Simulation summary

Th₃Si₂(1 0 1) surface in P4/mbm, 3.6 Å film / DFT-PBEsol / near-Fermi-level density of states (DOS, window half-width ≈ 0.2 eV) 1.410 states/eV per atom
ordered Ge₀.₂Si₀.₈ in R3m, point defect V_Si⁰ (site 3 of 8), 30-atom cell, Ge-rich / rev-vdW-DF2 (remark: doubtful: it includes the strain energy of another functional's geometry) / formation energy 2.40 eV